DFT results

With HSE06, we obtain for KCdCo2Br8 (space group P1) a calculated band gap of 0.00 eV.
With r2SCAN, we obtain for MgFeIr4Ga2 (space group P4/mmm, no. 123) a sizes of spin moments (with spin-orbit coupling, Fe) of 3.39 μB, a sizes of spin moments (with spin-orbit coupling, Ir) of 0.25 μB and a net spin moment (with spin-orbit coupling) of 4.33 μB per formula unit.
Calculations on NaMn(CO3)(PO4) (space group P21, no. 4) with r2SCAN+U yield a Curie Weiss temperature of -22 K.
Calculations on Al3TiN4 (space group Pm-3m) with r2SCAN yield an electrons per atom (filled shells, Al 3p) of 0.8, a band centre from the Fermi level (filled shells, Al 3p) of -7.48 eV, an electrons per atom (filled shells, Ti 3d) of 2.5, a band centre from the Fermi level (filled shells, Ti 3d) of -4.37 eV, an electrons per atom (filled shells, N 2p) of 4.5 and a band centre from the Fermi level (filled shells, N 2p) of -6.18 eV.
With r2SCAN+rVV10 shifted to the HSE06 gap, we obtain for tachyhydrite (CaMg2Cl6·12H2O) a refractive index at long wavelengths of 1.55, an electronic permittivity of 2.40, a refractive index at 589 nm of 1.56, a birefringence at long wavelengths of 0.015, a birefringence at 589 nm of 0.015 and a Abbe number of 56. In experiments on it, the refractive index is 1.52 (tachyhydrite, at 589 nm, single value) and the size of the birefringence is 0.008 (tachyhydrite, single crystal, at 589 nm).
Calculations on SrTiPt2Zn (space group I-4m2, no. 119) with r2SCAN yield a resistivity times mean free path along worst axis of 25.5 ×10⁻¹⁶ Ω m².
With r2SCAN, we obtain for AcNi3Cu2 (space group P6/mmm, no. 191) a mean Bader basin volume (Ac) of 22.1 Å³, a mean Bader basin volume (Ni) of 14.1 Å³ and a mean Bader basin volume (Cu) of 13.0 Å³.
Calculations on V3Si2O8 (space group Pc, no. 7) with r2SCAN+U yield a distance to the next valence band of its spin of 0.20 eV.
Calculations on Sr3Lu4O9 (space group R32, no. 155) with GW (G0W0 from r2SCAN) yield a quasiparticle weight at valence top of 0.77 and a quasiparticle weight at conduction bottom of 0.84.
With r2SCAN, we obtain for YPt4GaAl2 (space group R-3m) a bulk modulus of 149 GPa.
Calculations on LaGa2Al2 (space group I4/mmm) with r2SCAN yield a states at the Fermi level of 0.45 per eV per atom.
With r2SCAN, we obtain for FeCo10B3 (space group Fm-3m) a field gradient Vzz (Fe) of 0.00 ×10²¹ V/m², a field gradient Vzz (B) of 0.18 ×10²¹ V/m², a field gradient's asymmetry (B) of 0.00, a quadrupole coupling size (B) of 0.172 MHz and a highest NQR line (B) of 0.086 MHz.
Calculations on SrMgCoF6 (space group P-31c) with HSE06 yield a sizes of the largest moments within atomic spheres (Co) of 2.66 μB.
Calculations on Li2TlScCl6 (space group R-3, no. 148) with r2SCAN+rVV10 yield a quadrupole coupling size (Cl) of 8.24 MHz and a highest NQR line (Cl) of 4.16 MHz.
With r2SCAN+rVV10, we obtain for Pb3Bi2Te2Se4 (space group R-3m) a bulk over shear modulus of 1.69, a longitudinal sound speed of 2.92 km/s, a transverse sound speed of 1.68 km/s, a mean sound speed of 1.87 km/s, a Debye temperature of 177 K and a minimum lattice thermal conductivity of 0.36 W/(m K).
With r2SCAN, we obtain for VRu3Ga2 (space group P4/mmm) a unscreened plasma energy of free electrons of 4.38 eV, a least unscreened plasma energy over polarisations of 3.52 eV, a lowest plasmon of 20.19 eV, a sunlight absorbed by an opaque piece of 43 %, a daylight through a 10 nm film of 12 % and a width of hyperbolic range of 0.00 eV.
With r2SCAN+rVV10, we obtain for Sr3YTe4 (space group Cmmm, no. 65) a states at Fermi level with spin-orbit coupling of 0.30 per eV per atom.
Calculations on PtGa3 (space group Cmcm) with r2SCAN yield a volume of 16.7 Å³ per atom.
With r2SCAN, we obtain for Ba2OsO5(OH) (space group Cm, no. 8) an energy above hull of 0.0 meV/atom, a cohesive energy of 5.19 eV/atom, a density of 6.43 g/cm³ and a formation energy with spin-orbit coupling of -2.036 eV/atom.
Calculations on τ-boride Hf2Ni21B6 with r2SCAN yield an absorption of a small sphere in water (400 to 700 nm) of 16 μm²/μm³ and an absorption of a small sphere in water (700 to 1350 nm) of 5.4 μm²/μm³.
With r2SCAN, we obtain for Mg9Si5 (space group R-3c, no. 167) an interband ε2 (3 eV) of 28 and an interband ε2 (5 eV) of 4.8.
With r2SCAN, we obtain for GdIrGe2 (space group Immm, no. 71) a volume of 19.2 Å³ per atom.
Calculations on Pd2Ag3Au2 (space group C2/m, no. 12) with r2SCAN yield an elastic constant (C11) of 191 GPa, an elastic constant (C12) of 123 GPa, an elastic constant (C13) of 103 GPa, an elastic constant (C22) of 171 GPa, an elastic constant (C23) of 122 GPa and an elastic constant (C33) of 191 GPa.
With r2SCAN, we obtain for CsEr2Cu3S5 (space group Cmcm, no. 63) a distance to the next valence band of 0.01 eV.